Cs2RbCaCl5 (space group P4/mmm); r²SCAN+rVV10, harmonic; r2SCAN-calculated lowest optical vibrational frequency at Γ (minus sign for imaginary modes) -19 1/cm; r2SCAN frequency of the highest-lying Γ phonon before the LO-TO correction 334 1/cm; lowest r2SCAN vibrational frequency among modes that double the unit cell (negative for an imaginary mode) -31 1/cm; largest imaginary phonon frequency (r2SCAN, given as negative, 0 if none) -31 1/cm; ω_max (r2SCAN) 356 1/cm
LiVN2 (space group Pna21); r²SCAN, harmonic; r2SCAN-calculated lowest optical vibrational frequency at Γ (minus sign for imaginary modes) 168 1/cm; r2SCAN frequency of the highest-lying Γ phonon before the LO-TO correction 926 1/cm; lowest r2SCAN vibrational frequency among modes that double the unit cell (negative for an imaginary mode) 106 1/cm; largest imaginary phonon frequency (r2SCAN, given as negative, 0 if none) 0 1/cm; ω_max (r2SCAN) 952 1/cm; average phonon frequency (r2SCAN) 434 1/cm
SrPtSi (space group P213); r²SCAN, harmonic; r2SCAN-calculated lowest optical vibrational frequency at Γ (minus sign for imaginary modes) 62 1/cm; r2SCAN frequency of the highest-lying Γ phonon before the LO-TO correction 389 1/cm; lowest r2SCAN vibrational frequency among modes that double the unit cell (negative for an imaginary mode) 49 1/cm; largest imaginary phonon frequency (r2SCAN, given as negative, 0 if none) 0 1/cm; ω_max (r2SCAN) 394 1/cm; average phonon frequency (r2SCAN) 174 1/cm
RbBeAuS2 (space group Cccm); r²SCAN, harmonic; r2SCAN-calculated lowest optical vibrational frequency at Γ (minus sign for imaginary modes) 36 1/cm; r2SCAN frequency of the highest-lying Γ phonon before the LO-TO correction 568 1/cm; lowest r2SCAN vibrational frequency among modes that double the unit cell (negative for an imaginary mode) 25 1/cm; largest imaginary phonon frequency (r2SCAN, given as negative, 0 if none) 0 1/cm; ω_max (r2SCAN) 568 1/cm; average phonon frequency (r2SCAN) 220 1/cm
Na4(O2)(OH)2 (space group Cmce); r²SCAN+rVV10, harmonic; r2SCAN-calculated lowest optical vibrational frequency at Γ (minus sign for imaginary modes) 67 1/cm; r2SCAN frequency of the highest-lying Γ phonon before the LO-TO correction 3729 1/cm; lowest r2SCAN vibrational frequency among modes that double the unit cell (negative for an imaginary mode) 38 1/cm; largest imaginary phonon frequency (r2SCAN, given as negative, 0 if none) 0 1/cm; ω_max (r2SCAN) 3729 1/cm; average phonon frequency (r2SCAN) 534 1/cm
alpha-Rh2As; r²SCAN, harmonic; r2SCAN-calculated lowest optical vibrational frequency at Γ (minus sign for imaginary modes) 220 1/cm; r2SCAN frequency of the highest-lying Γ phonon before the LO-TO correction 243 1/cm; lowest r2SCAN vibrational frequency among modes that double the unit cell (negative for an imaginary mode) 115 1/cm; largest imaginary phonon frequency (r2SCAN, given as negative, 0 if none) 0 1/cm; ω_max (r2SCAN) 268 1/cm; average phonon frequency (r2SCAN) 183 1/cm
Bi2Th3O7Se2 (space group P-3m1); r²SCAN+rVV10, harmonic; r2SCAN-calculated lowest optical vibrational frequency at Γ (minus sign for imaginary modes) 18 1/cm; r2SCAN frequency of the highest-lying Γ phonon before the LO-TO correction 575 1/cm; lowest r2SCAN vibrational frequency among modes that double the unit cell (negative for an imaginary mode) 6 1/cm; largest imaginary phonon frequency (r2SCAN, given as negative, 0 if none) 0 1/cm; ω_max (r2SCAN) 591 1/cm; average phonon frequency (r2SCAN) 244 1/cm
La3AlO (space group Pm-3m); r²SCAN, harmonic; r2SCAN-calculated lowest optical vibrational frequency at Γ (minus sign for imaginary modes) 90 1/cm; r2SCAN frequency of the highest-lying Γ phonon before the LO-TO correction 351 1/cm; lowest r2SCAN vibrational frequency among modes that double the unit cell (negative for an imaginary mode) 46 1/cm; largest imaginary phonon frequency (r2SCAN, given as negative, 0 if none) 0 1/cm; ω_max (r2SCAN) 372 1/cm; average phonon frequency (r2SCAN) 158 1/cm
LuAgTe2 (space group P-3m1); r²SCAN+rVV10, harmonic; r2SCAN-calculated lowest optical vibrational frequency at Γ (minus sign for imaginary modes) 50 1/cm; r2SCAN frequency of the highest-lying Γ phonon before the LO-TO correction 143 1/cm; lowest r2SCAN vibrational frequency among modes that double the unit cell (negative for an imaginary mode) 29 1/cm; largest imaginary phonon frequency (r2SCAN, given as negative, 0 if none) 0 1/cm; ω_max (r2SCAN) 164 1/cm; average phonon frequency (r2SCAN) 89 1/cm
potassium metathioborate (space group C2/c); r²SCAN+rVV10, harmonic; r2SCAN-calculated lowest optical vibrational frequency at Γ (minus sign for imaginary modes) 40 1/cm; r2SCAN frequency of the highest-lying Γ phonon before the LO-TO correction 774 1/cm; lowest r2SCAN vibrational frequency among modes that double the unit cell (negative for an imaginary mode) 40 1/cm; largest imaginary phonon frequency (r2SCAN, given as negative, 0 if none) 0 1/cm; ω_max (r2SCAN) 786 1/cm; average phonon frequency (r2SCAN) 297 1/cm
Ra2AcTaO6 (space group I4/m); r²SCAN, harmonic; r2SCAN-calculated lowest optical vibrational frequency at Γ (minus sign for imaginary modes) -20 1/cm; r2SCAN frequency of the highest-lying Γ phonon before the LO-TO correction 775 1/cm; lowest r2SCAN vibrational frequency among modes that double the unit cell (negative for an imaginary mode) 35 1/cm; largest imaginary phonon frequency (r2SCAN, given as negative, 0 if none) -20 1/cm; ω_max (r2SCAN) 775 1/cm
Li2ZrBr4Cl2 (space group Cc); r²SCAN, harmonic; r2SCAN-calculated lowest optical vibrational frequency at Γ (minus sign for imaginary modes) 30 1/cm; r2SCAN frequency of the highest-lying Γ phonon before the LO-TO correction 321 1/cm; lowest r2SCAN vibrational frequency among modes that double the unit cell (negative for an imaginary mode) 15 1/cm; largest imaginary phonon frequency (r2SCAN, given as negative, 0 if none) 0 1/cm; ω_max (r2SCAN) 338 1/cm; average phonon frequency (r2SCAN) 146 1/cm